Calculated properties

Task: estimate the optB88-vdW result for As₂La₂O₂PdZn (space group P4̄m2, no. 115).
Answer: DOS near EF (about ±0.4 eV) 0.396 states/eV per atom

Task: estimate the mBEEF result for A15 niobium-tin.
Answer: DOS near EF (about ±0.4 eV) 1.121 states/eV per atom

Task: estimate the DFT-r2SCAN result for plutonium copper silicide (PuCu₂Si₂) (space group I4/mmm, no. 139) (remark: not the ground state).
Answer: DOS near EF (about ±0.4 eV) 0.635 states/eV per atom, spin polarization near the Fermi level 60.50 % and maximum local spin moment 4.798 μ_B

Q: What does DFT-PBEsol give for V substituting for Re (site 1 of 2) in Re3MoO12 (space group Pmmm) (1 in 6)?
A: The DOS near EF (about ±0.4 eV) is 0.170 states/eV per atom.

Q: What does DFT-HSE06 give for a substitutional Te impurity at the Ge site in Cu₂GeO₄ (space group Fddd, no. 70) (on 1 of 4 sublattice sites) (remark: not the ground state)?
A: The DOS near EF (about ±0.4 eV) is 0.000 states/eV per atom, the total spin magnetic moment of the cell is 8 μ_B and the maximum local spin moment is 0.772 μ_B.

Q: What does PBEsol+SOC give for B1 plutonium monoantimonide?
A: The DOS near EF (about ±0.4 eV) is 2.700 states/eV per atom, the maximum local spin moment is 4.626 μ_B and the largest absolute orbital contribution to an atom's magnetic moment is 3.002 μ_B.
Experiment gives it an ordered moment of 0.75 μB (NaCl type, for Pu, ferromagnetic phase).

Task: estimate the DFT-r2SCAN result for Co2AgCu2 (space group R3m).
Answer: DOS near EF (about ±0.4 eV) 0.550 states/eV per atom, spin polarization near the Fermi level -52.39 % and maximum local spin moment 1.980 μ_B

Task: estimate the DFT-r2SCAN result for a substitutional Sn impurity at the In site (next to 3 Cu, 3 In and 8 Ni) in Ni-Cu-In compound Ni₅Cu₃In₄ (space group P3m1, no. 156) (on 1 of 12 sublattice sites).
Answer: DOS near EF (about ±0.4 eV) 0.533 states/eV per atom

Task: estimate the HISS result for the Mg-Pt-Ag-Ga compound MgPtAgGa (space group F4̄3m, no. 216) (remark: doubtful).
Answer: DOS near EF (about ±0.4 eV) 0.268 states/eV per atom

Task: estimate the r2SCAN+SOC result for Ta substituting for W (site 5 of 5) in W5MoN6 (space group P3m1) (1 in 20).
Answer: DOS near EF (about ±0.4 eV) 0.637 states/eV per atom

Q: What does r2SCAN+SOC give for Sb substituting for Cu in L10 AuCu (space group P4/mmm) (1 in 16)?
A: The DOS near EF (about ±0.4 eV) is 0.291 states/eV per atom.

Q: What does HISS give for neutral Ag on the Au site in Au-Ag compound AuAg₂ (space group I4/mmm, no. 139) (27-atom host supercell)?
A: The DOS near EF (about ±0.4 eV) is 0.242 states/eV per atom.

Task: estimate the HISS result for scandium titanium nitride (Sc₅Ti₃N₈) (space group R3̄m, no. 166).
Answer: DOS near EF (about ±0.4 eV) 0.202 states/eV per atom, isotropic shear modulus μ (Hill approximation) 207.4 GPa, Hill-averaged Young's modulus 492.9 GPa, elastic modulus C11 540.3 GPa, elastic modulus C12 126.3 GPa and elastic modulus C13 121.0 GPa

Q: What does GFN1-xTB (tight binding) give for a substitutional Pd impurity at the Nb site in 1T-niobium disulfide (on 1 of 9 sublattice sites) (remark: doubtful: it relaxed to a cell whose proportions differ from the given one's by over 8%)?
A: The DOS near EF (about ±0.4 eV) is 0.882 states/eV per atom.

Q: What does DFT-PBEsol give for the Fe-Ir-Zn-Ga compound FeIr₄ZnGa₂ (space group P4/mmm, no. 123) (remark: doubtful: the average over energy may be far from the value at the Fermi level itself, and can even change the other way)?
A: The DOS near EF (about ±0.4 eV) is 0.406 states/eV per atom and the spin polarization near the Fermi level is -24.68 %.

Q: What does DFT-PBEsol give for a substitutional B impurity at the O site in anti-ThCr2Si2-type BiLa₂O₂ (on 1 of 10 sublattice sites)?
A: The DOS near EF (about ±0.4 eV) is 0.240 states/eV per atom.